Calculated properties

When Sc4Zn2Ga5 (P2/m, #10) is calculated with DFT-r2SCAN, the main component Vzz of the EFG tensor at Zn is 3.92 ×10²¹ V/m², the EFG asymmetry parameter η at the Zn site is 0.81, the Zn NQCC (absolute value) is 11.6 MHz and the highest NQR transition frequency for Zn is 3.16 MHz.